Relaxed structures from a DFT study of interstitial He at the Lomer edge dislocation in Si (Fd-3m)

They can include metastable forms and reference structures, such as a clean host or a free molecule. Learned potentials proposed many of the starting structures, and made any amorphous part.

The defect in the dipole's cell (HeSi560, charge -2), relaxed in r2SCAN:
561
Lattice="19.118 -19.3038 -1.9265 19.1181 19.3038 1.9234 0 0 15.3992" pbc="T T T"
Si 19.2 -17.248 0
Si 21.216 -15.866 -0.002
Si 17.39 -15.841 -0.001
Si 15.895 -11.678 -0.001
Si 19.63 -11.739 -0.002
Si 23.472 -11.733 -0.003
Si 12.125 -11.553 -0.001
Si 25.451 -10.369 -0.003
Si 10.191 -10.289 -0.001
Si 14.05 -10.291 -0.001
Si 17.785 -10.317 -0.001
Si 21.555 -10.346 -0.003
Si 8.273 -6.468 0
Si 12.119 -6.467 -0.001
Si 15.832 -6.305 -0.001
Si 19.537 -6.194 -0.004
Si 23.397 -6.167 -0.006
Si 27.346 -6.037 -0.005
Si 31.267 -6.036 -0.003
Si 10.196 -5.236 0
Si 6.489 -5.019 0
Si 13.903 -5.018 0
Si 17.588 -4.813 -0.003
Si 21.401 -4.804 -0.005
Si 25.289 -4.74 -0.007
Si 33.33 -4.738 -0.002
Si 29.308 -4.575 -0.005
He 29.31 -1.327 -0.016
Si 9.009 -1.241 -0.001
Si 11.392 -1.239 0
Si 5.412 -0.763 0.001
Si 14.986 -0.761 -0.002
Si 1.54 -0.707 0
Si 18.845 -0.708 -0.003
Si 22.71 -0.67 -0.006
Si 35.903 -0.665 -0.003
Si 26.644 -0.531 -0.007
Si 31.964 -0.532 -0.004
Si 18.848 -18.592 1.924
Si 17.58 -14.485 1.924
Si 21.397 -14.495 1.924
Si 19.532 -13.107 1.923
Si 23.398 -13.135 1.922
Si 15.827 -12.991 1.926
Si 10.194 -9.008 1.924
Si 14.052 -9.006 1.924
Si 17.787 -8.981 1.923
Si 21.556 -8.954 1.921
Si 25.449 -8.934 1.921
Si 29.307 -8.928 1.922
Si 8.26 -7.744 1.925
Si 12.127 -7.744 1.924
Si 15.897 -7.619 1.924
Si 19.634 -7.561 1.921
Si 23.474 -7.567 1.921
Si 27.375 -7.483 1.921
Si 10.198 -3.989 1.925
Si 6.585 -3.717 1.925
Si 13.813 -3.714 1.925
Si 17.398 -3.456 1.921
Si 21.216 -3.434 1.919
Si 25.154 -3.344 1.918
Si 33.46 -3.34 1.924
Si 29.302 -3.137 1.947
Si 8.509 -2.474 1.924
Si 11.887 -2.474 1.926
Si 4.986 -2.096 1.926
Si 15.415 -2.094 1.923
Si 19.207 -2.048 1.922
Si 23.057 -2.02 1.92
Si 35.566 -2.019 1.922
Si 27.044 -1.894 1.924
Si 31.566 -1.895 1.928
Si 7.943 1.897 1.925
Si 12.451 1.898 1.925
Si 3.94 2.024 1.925
Si 16.443 2.027 1.925
Si 20.294 2.055 1.923
Si 24.088 2.103 1.923
Si 34.52 2.104 1.923
Si 27.613 2.491 1.925
Si 31 2.492 1.929
Si 10.2 3.112 1.926
Si 6.047 3.344 1.925
Si 14.345 3.347 1.927
Si 18.286 3.44 1.926
Si 22.103 3.464 1.925
Si 25.686 3.727 1.923
Si 32.925 3.729 1.926
Si 29.306 4.001 1.924
Si 8.257 7.485 1.924
Si 12.126 7.485 1.926
Si 16.029 7.572 1.926
Si 19.87 7.567 1.925
Si 23.606 7.626 1.923
Si 27.376 7.751 1.923
Si 10.194 8.928 1.925
Si 14.053 8.935 1.926
Si 17.947 8.96 1.926
Si 21.716 8.988 1.923
Si 25.451 9.013 1.923
Si 23.679 12.998 1.923
Si 16.104 13.139 1.925
Si 19.971 13.112 1.924
Si 18.106 14.499 1.924
Si 21.924 14.49 1.924
Si 19.199 -17.249 3.849
Si 21.215 -15.866 3.848
Si 17.388 -15.843 3.849
Si 19.63 -11.739 3.848
Si 23.472 -11.733 3.847
Si 12.125 -11.552 3.85
Si 25.451 -10.369 3.847
Si 10.191 -10.289 3.849
Si 14.05 -10.291 3.849
Si 17.784 -10.317 3.849
Si 21.554 -10.346 3.846
Si 8.273 -6.468 3.849
Si 12.118 -6.467 3.849
Si 15.832 -6.304 3.849
Si 19.537 -6.193 3.846
Si 23.396 -6.167 3.845
Si 27.342 -6.043 3.849
Si 10.195 -5.236 3.85
Si 6.489 -5.019 3.849
Si 13.902 -5.018 3.849
Si 17.587 -4.813 3.847
Si 21.401 -4.804 3.845
Si 25.289 -4.741 3.845
Si 33.33 -4.739 3.848
Si 9.009 -1.241 3.849
Si 14.986 -0.762 3.848
Si 18.846 -0.708 3.847
Si 22.711 -0.67 3.844
Si 35.901 -0.665 3.847
Si 26.649 -0.542 3.845
Si 31.958 -0.54 3.848
Si 3.603 0.67 3.85
Si 20.655 0.714 3.848
Si 24.517 0.768 3.848
Si 34.094 0.768 3.847
Si 28.111 1.246 3.843
Si 30.496 1.247 3.845
Si 6.173 4.742 3.85
Si 21.914 4.82 3.85
Si 25.599 5.027 3.848
Si 29.308 5.246 3.849
Si 8.235 6.038 3.85
Si 23.669 6.312 3.848
Si 27.384 6.476 3.848
Si 31.231 6.477 3.848
Si 21.719 10.324 3.848
Si 25.453 10.298 3.848
Si 19.872 11.744 3.849
Si 23.609 11.685 3.848
Si 12.127 11.82 3.849
Si 22.116 15.847 3.849
Si 18.289 15.87 3.849
Si 20.306 17.253 3.848
Si 15.895 -11.678 3.85
Si 31.27 -6.042 3.85
Si 29.308 -4.59 3.859
Si 11.392 -1.238 3.851
Si 5.411 -0.763 3.851
Si 1.539 -0.708 3.85
Si 7.548 0.547 3.85
Si 12.852 0.55 3.851
Si 16.791 0.677 3.851
Si 10.195 4.574 3.85
Si 14.213 4.743 3.852
Si 18.101 4.808 3.851
Si 33.016 5.029 3.851
Si 12.157 6.04 3.851
Si 16.105 6.171 3.852
Si 19.965 6.2 3.85
Si 17.947 10.35 3.851
Si 14.05 10.369 3.85
Si 16.029 11.736 3.85
Si 18.847 -18.592 5.774
Si 17.579 -14.486 5.773
Si 21.396 -14.496 5.773
Si 19.531 -13.107 5.773
Si 23.398 -13.136 5.772
Si 15.824 -12.993 5.774
Si 10.193 -9.007 5.774
Si 14.052 -9.005 5.773
Si 17.786 -8.98 5.773
Si 21.554 -8.955 5.771
Si 25.447 -8.936 5.772
Si 29.307 -8.929 5.773
Si 8.26 -7.743 5.775
Si 12.126 -7.743 5.774
Si 15.896 -7.618 5.774
Si 19.633 -7.56 5.771
Si 23.473 -7.568 5.77
Si 27.373 -7.486 5.774
Si 10.197 -3.989 5.775
Si 6.585 -3.717 5.774
Si 13.813 -3.715 5.774
Si 17.399 -3.457 5.771
Si 21.217 -3.435 5.769
Si 25.157 -3.344 5.768
Si 33.455 -3.34 5.773
Si 29.303 -3.112 5.771
Si 8.508 -2.474 5.774
Si 11.887 -2.475 5.775
Si 4.985 -2.096 5.775
Si 15.415 -2.094 5.773
Si 19.208 -2.049 5.773
Si 23.059 -2.02 5.77
Si 35.563 -2.019 5.772
Si 27.051 -1.892 5.77
Si 31.559 -1.893 5.772
Si 7.943 1.897 5.775
Si 12.452 1.898 5.775
Si 3.939 2.023 5.775
Si 16.444 2.027 5.775
Si 20.295 2.055 5.773
Si 24.087 2.101 5.772
Si 34.518 2.101 5.772
Si 27.615 2.481 5.769
Si 30.994 2.48 5.771
Si 10.2 3.112 5.776
Si 6.046 3.344 5.774
Si 14.346 3.347 5.777
Si 18.286 3.44 5.776
Si 22.103 3.463 5.774
Si 25.689 3.721 5.771
Si 32.919 3.722 5.772
Si 29.305 3.995 5.771
Si 8.257 7.485 5.774
Si 12.126 7.485 5.775
Si 16.029 7.572 5.776
Si 19.87 7.567 5.775
Si 23.606 7.626 5.773
Si 27.376 7.751 5.773
Si 10.194 8.927 5.775
Si 14.053 8.935 5.776
Si 17.947 8.959 5.776
Si 21.716 8.987 5.773
Si 25.45 9.013 5.773
Si 23.679 12.999 5.773
Si 16.104 13.138 5.775
Si 19.971 13.112 5.774
Si 18.106 14.499 5.774
Si 21.924 14.491 5.774
Si 19.198 -17.249 7.699
Si 21.215 -15.866 7.698
Si 17.389 -15.842 7.698
Si 15.894 -11.678 7.698
Si 19.629 -11.739 7.698
Si 23.47 -11.735 7.697
Si 12.125 -11.552 7.698
Si 25.449 -10.371 7.696
Si 10.191 -10.289 7.698
Si 14.05 -10.291 7.698
Si 17.784 -10.317 7.698
Si 21.554 -10.346 7.696
Si 8.273 -6.468 7.7
Si 12.119 -6.467 7.699
Si 15.832 -6.305 7.699
Si 19.537 -6.194 7.695
Si 23.396 -6.167 7.694
Si 27.344 -6.038 7.695
Si 31.267 -6.036 7.697
Si 10.196 -5.235 7.7
Si 6.49 -5.019 7.699
Si 13.903 -5.017 7.699
Si 17.588 -4.813 7.697
Si 21.401 -4.804 7.695
Si 25.289 -4.741 7.694
Si 33.329 -4.739 7.697
Si 29.307 -4.574 7.695
Si 9.009 -1.241 7.699
Si 11.392 -1.239 7.7
Si 5.411 -0.763 7.701
Si 14.986 -0.761 7.698
Si 1.539 -0.708 7.7
Si 18.846 -0.708 7.697
Si 22.711 -0.671 7.694
Si 35.9 -0.666 7.697
Si 26.651 -0.544 7.694
Si 31.955 -0.542 7.696
Si 7.548 0.547 7.7
Si 12.852 0.55 7.701
Si 3.603 0.67 7.7
Si 16.791 0.678 7.7
Si 20.656 0.714 7.698
Si 24.517 0.767 7.697
Si 34.092 0.767 7.697
Si 28.112 1.245 7.695
Si 30.496 1.247 7.697
Si 10.195 4.574 7.7
Si 6.172 4.742 7.699
Si 14.213 4.743 7.702
Si 18.102 4.808 7.7
Si 21.914 4.819 7.699
Si 25.601 5.024 7.696
Si 33.013 5.024 7.698
Si 29.308 5.241 7.697
Si 8.235 6.038 7.699
Si 12.156 6.039 7.701
Si 16.105 6.171 7.702
Si 19.965 6.199 7.7
Si 23.671 6.31 7.697
Si 27.385 6.474 7.697
Si 31.23 6.474 7.697
Si 17.948 10.35 7.7
Si 21.719 10.324 7.698
Si 25.453 10.299 7.697
Si 14.051 10.368 7.701
Si 16.03 11.735 7.7
Si 19.872 11.744 7.699
Si 23.609 11.686 7.697
Si 12.128 11.817 7.701
Si 22.115 15.847 7.699
Si 18.287 15.87 7.699
Si 20.305 17.253 7.698
Si 18.847 -18.592 9.624
Si 17.579 -14.485 9.623
Si 21.396 -14.496 9.623
Si 19.532 -13.107 9.623
Si 23.398 -13.136 9.622
Si 15.826 -12.991 9.623
Si 10.194 -9.008 9.623
Si 14.052 -9.006 9.623
Si 17.786 -8.981 9.623
Si 21.555 -8.955 9.621
Si 25.447 -8.936 9.619
Si 29.307 -8.929 9.621
Si 8.26 -7.744 9.624
Si 12.127 -7.744 9.624
Si 15.896 -7.619 9.623
Si 19.633 -7.561 9.621
Si 23.473 -7.568 9.62
Si 27.373 -7.486 9.618
Si 10.198 -3.989 9.625
Si 6.585 -3.717 9.624
Si 13.814 -3.714 9.624
Si 17.399 -3.456 9.621
Si 21.217 -3.435 9.619
Si 25.156 -3.344 9.617
Si 33.456 -3.34 9.622
Si 29.302 -3.112 9.617
Si 8.509 -2.474 9.624
Si 11.888 -2.474 9.625
Si 4.985 -2.096 9.625
Si 15.415 -2.094 9.623
Si 19.208 -2.048 9.622
Si 23.058 -2.02 9.62
Si 35.564 -2.019 9.622
Si 27.05 -1.893 9.619
Si 31.56 -1.893 9.621
Si 7.943 1.897 9.625
Si 12.451 1.898 9.625
Si 3.94 2.024 9.625
Si 16.443 2.027 9.625
Si 20.294 2.055 9.622
Si 24.087 2.101 9.621
Si 34.519 2.101 9.621
Si 27.616 2.48 9.621
Si 30.995 2.48 9.623
Si 10.199 3.112 9.625
Si 6.046 3.344 9.624
Si 14.345 3.347 9.627
Si 18.286 3.44 9.626
Si 22.103 3.463 9.624
Si 25.69 3.721 9.62
Si 32.919 3.722 9.623
Si 29.305 3.994 9.621
Si 8.256 7.484 9.624
Si 12.126 7.484 9.625
Si 16.03 7.571 9.626
Si 19.87 7.567 9.624
Si 23.606 7.626 9.621
Si 27.376 7.751 9.621
Si 10.193 8.926 9.624
Si 14.054 8.933 9.625
Si 17.947 8.959 9.625
Si 21.716 8.988 9.622
Si 25.451 9.013 9.622
Si 23.679 12.999 9.623
Si 16.104 13.138 9.625
Si 19.971 13.112 9.624
Si 18.106 14.499 9.624
Si 21.924 14.491 9.623
Si 19.199 -17.249 11.549
Si 21.216 -15.866 11.548
Si 17.389 -15.842 11.548
Si 15.894 -11.678 11.548
Si 19.63 -11.739 11.547
Si 23.471 -11.733 11.547
Si 12.125 -11.553 11.548
Si 25.451 -10.369 11.546
Si 10.191 -10.289 11.548
Si 14.05 -10.291 11.548
Si 17.784 -10.317 11.548
Si 21.554 -10.346 11.546
Si 8.273 -6.468 11.549
Si 12.118 -6.468 11.549
Si 15.832 -6.305 11.548
Si 19.537 -6.194 11.545
Si 23.396 -6.167 11.543
Si 27.341 -6.043 11.54
Si 31.27 -6.042 11.543
Si 10.195 -5.236 11.55
Si 6.489 -5.019 11.549
Si 13.902 -5.018 11.549
Si 17.587 -4.813 11.546
Si 21.401 -4.804 11.544
Si 25.288 -4.741 11.543
Si 33.33 -4.739 11.547
Si 29.307 -4.591 11.528
Si 9.009 -1.24 11.549
Si 14.986 -0.762 11.548
Si 1.539 -0.708 11.55
Si 18.846 -0.708 11.547
Si 22.71 -0.67 11.543
Si 35.901 -0.665 11.546
Si 26.647 -0.542 11.543
Si 31.958 -0.541 11.545
Si 3.603 0.67 11.55
Si 20.655 0.714 11.548
Si 24.515 0.768 11.546
Si 34.093 0.768 11.545
Si 28.111 1.245 11.547
Si 30.495 1.246 11.549
Si 6.173 4.742 11.549
Si 21.914 4.82 11.548
Si 25.598 5.027 11.543
Si 33.016 5.028 11.545
Si 29.308 5.245 11.543
Si 8.235 6.038 11.55
Si 19.964 6.2 11.55
Si 23.669 6.313 11.545
Si 27.383 6.475 11.545
Si 31.23 6.476 11.546
Si 17.948 10.349 11.55
Si 21.719 10.324 11.547
Si 25.453 10.298 11.547
Si 14.051 10.367 11.549
Si 16.03 11.735 11.549
Si 19.872 11.744 11.548
Si 23.609 11.685 11.547
Si 12.128 11.817 11.546
Si 22.116 15.847 11.549
Si 18.287 15.87 11.549
Si 20.305 17.253 11.548
Si 11.392 -1.238 11.55
Si 5.411 -0.763 11.55
Si 7.548 0.547 11.55
Si 12.852 0.55 11.55
Si 16.791 0.678 11.55
Si 10.195 4.574 11.55
Si 14.213 4.743 11.551
Si 18.101 4.809 11.55
Si 12.156 6.039 11.551
Si 16.105 6.171 11.552
Si 29.302 -3.139 13.439
Si 18.849 -18.591 13.474
Si 17.58 -14.485 13.473
Si 21.397 -14.495 13.473
Si 19.532 -13.106 13.472
Si 23.398 -13.135 13.472
Si 15.826 -12.992 13.473
Si 10.193 -9.008 13.474
Si 14.052 -9.006 13.473
Si 17.786 -8.981 13.473
Si 21.555 -8.955 13.47
Si 25.448 -8.934 13.471
Si 29.307 -8.927 13.472
Si 8.26 -7.744 13.474
Si 12.127 -7.744 13.474
Si 15.896 -7.619 13.473
Si 19.633 -7.561 13.47
Si 23.473 -7.568 13.469
Si 27.375 -7.483 13.47
Si 10.197 -3.989 13.475
Si 6.585 -3.717 13.474
Si 13.813 -3.715 13.474
Si 17.398 -3.457 13.471
Si 21.215 -3.435 13.468
Si 25.152 -3.344 13.467
Si 33.46 -3.34 13.472
Si 8.508 -2.474 13.474
Si 11.887 -2.475 13.475
Si 4.986 -2.096 13.475
Si 15.415 -2.094 13.473
Si 19.207 -2.048 13.472
Si 23.056 -2.02 13.469
Si 35.566 -2.019 13.471
Si 27.045 -1.896 13.463
Si 31.565 -1.897 13.464
Si 7.943 1.897 13.475
Si 12.452 1.899 13.475
Si 3.94 2.024 13.475
Si 16.443 2.027 13.474
Si 20.294 2.055 13.472
Si 24.087 2.102 13.47
Si 34.519 2.102 13.47
Si 27.612 2.491 13.465
Si 30.998 2.491 13.466
Si 10.2 3.112 13.475
Si 6.046 3.344 13.474
Si 14.346 3.348 13.477
Si 18.286 3.44 13.476
Si 22.102 3.464 13.474
Si 25.685 3.726 13.468
Si 32.923 3.728 13.47
Si 29.305 4.002 13.469
Si 8.257 7.485 13.474
Si 12.126 7.485 13.475
Si 16.029 7.572 13.476
Si 19.87 7.567 13.474
Si 23.606 7.626 13.471
Si 27.376 7.751 13.471
Si 10.194 8.927 13.474
Si 14.053 8.935 13.475
Si 17.947 8.96 13.475
Si 21.716 8.987 13.472
Si 25.451 9.013 13.472
Si 23.679 12.999 13.472
Si 16.104 13.138 13.474
Si 19.971 13.112 13.473
Si 18.106 14.499 13.473
Si 21.924 14.49 13.473
Si 7.549 0.547 15.4
Si 12.852 0.55 15.4
Si 3.604 0.67 15.4
Si 16.791 0.678 15.4
Si 20.654 0.714 15.398
Si 24.513 0.771 15.396
Si 34.098 0.771 15.396
Si 28.107 1.27 15.395
Si 30.506 1.272 15.398
Si 10.195 4.575 15.4
Si 6.173 4.742 15.399
Si 14.213 4.743 15.402
Si 18.101 4.809 15.4
Si 21.914 4.82 15.398
Si 25.6 5.027 15.395
Si 33.015 5.027 15.397
Si 29.308 5.244 15.396
Si 8.235 6.038 15.399
Si 12.156 6.04 15.401
Si 16.105 6.171 15.402
Si 19.965 6.2 15.4
Si 23.67 6.312 15.397
Si 27.385 6.475 15.397
Si 31.231 6.476 15.397
Si 21.719 10.324 15.397
Si 25.453 10.298 15.397
Si 14.05 10.369 15.4
Si 17.948 10.35 15.4
Si 16.03 11.736 15.4
Si 19.873 11.744 15.398
Si 23.609 11.685 15.397
Si 12.126 11.82 15.398
Si 22.116 15.847 15.398
Si 18.289 15.87 15.398
Si 20.306 17.253 15.398
